At the DFT-r2SCAN level, the (001) facet of wolframite-type indium orthovanadate (O termination above O) shows a surface relaxation Δz of the outer O atoms (relative to the slab center, outward positive) of -0.03 Å.